DFT-PBEsol run on CsCl-type IrGa (Pm-3m) finished: mean linear thermal expansion coefficient at 300 K = 9.925 10⁻⁶/K, mean Grüneisen parameter at 300 K = 2.555
DFT-r2SCAN run on tetragonal Al2PtNi (P4/mmm, no. 123), +1.6% uniaxial deformation along [001] finished: mean transverse strain = -0.678 %
DFT-PBEsol run on triclinic Ge3Se4O2 (P1, no. 1) finished: computed band gap = 1.3 eV
DFT-PBEsol run on ScCu4Cd (F-43m) finished: density of states within about 0.2 eV of the Fermi level = 0.512 states/eV per atom, shear modulus (Hill average) = 62.58 GPa, Young's modulus (Hill average) = 161.7 GPa, elastic constant C11 = 196.6 GPa, elastic constant C12 = 95.98 GPa, elastic constant C44 = 72.41 GPa